r2SCAN+rVV10 gives the (010) SnHgAg$_2$Te$_2$S$_2$ surface [P1, #1] a surface formation energy of 0.4 J/m2.
GGA-PBEsol predicts that the (11$\bar{2}$0) WTa$_6$ surface [R$\bar{3}$, #148] has a surface formation energy of 2.9 J/m2.
r²SCAN predicts that the (10$\bar{1}$) CoHf$_2$P surface [P2$_1$/m, #11] (nonmagnetic calculation) has a surface formation energy of 1.8 J/m2.
r²SCAN predicts that the (110) K$_3$SbSeS$_3$ surface [Cmc2$_1$, #36] has a surface formation energy of 0.2 J/m2.
r2SCAN+U predicts that the (11$\bar{1}$) NiAg$_2$GeO$_4$ surface [P2/m, #10] has a surface formation energy of 0.8 J/m2.
r²SCAN predicts that the (10$\bar{1}$1) InY$_3$N$_2$ surface [P6$_3$/mmc, #194] has a surface formation energy of 1.2 J/m2.
r²SCAN predicts that the (310) surface of MgCd2Se2S [Cmc21] has a surface formation energy of 0.4 J/m2.
r2SCAN+rVV10 gives the (10$\bar{1}$0) Ga$_2$Sc$_6$O surface [P$\bar{3}$m1, #164] a surface formation energy of 1.5 J/m2.
r²SCAN predicts that the (0001) Cd$_7$MgO$_8$ surface [P3m1, #156] (remark: may be polar) has a surface formation energy of 1.1 J/m2.
r²SCAN predicts that the (11$\bar{1}$) NiCoSi$_2$ surface [P2$_1$/m, #11] (nonmagnetic calculation) has a surface formation energy of 2.1 J/m2.
r2SCAN+rVV10 predicts that a (10-14)-oriented rhombohedral CdO2Sr surface [R-3m] has a surface formation energy of 0.8 J/m2.
r2SCAN+rVV10 predicts that the (132) SnAg$_2$TeS$_2$ surface [Imm2, #44] has a surface formation energy of 0.5 J/m2.
r²SCAN gives the (101) AlBiO$_3$ surface [Pcca, #54] a surface formation energy of 0.6 J/m2.
r2SCAN+rVV10 predicts that the (310) RuTa$_8$ surface [I4/mmm, #139] has a surface formation energy of 3.3 J/m2.
GGA-PBEsol predicts that the (211) GaNiHf$_4$ surface [P4/mcc, #124] (nonmagnetic calculation) has a surface formation energy of 2.0 J/m2.
r2SCAN+rVV10 gives the ($\bar{1}$11) LiTeBr$_4$ surface [P$\bar{1}$, #2] a surface formation energy of 0.1 J/m2.